| crystal | case | theory | remark | net Bader charge of the reacting In atom at the saddle point [e] | net Bader charge of the reacting H atom at the saddle point [e] | net Bader charge of the reacting Al atom at the saddle point [e] | net Bader charge of the reacting C atom at the saddle point [e] |
|---|---|---|---|---|---|---|---|
| otherwise clean InN(10-10) surface | reaction Al(CH3)2* + H* → AlCH3* + CH4(g) (elimination from an adsorbed fragment; the group's CH3 leaves with the other site's H) at two bonded surface atoms (In-H and N-Al(CH3)2), 1.61 nm² slab cell | r²SCAN+rVV10 | the surface rearranged as it relaxed | 1.04 | -0.04 | 2.44 | -0.57 |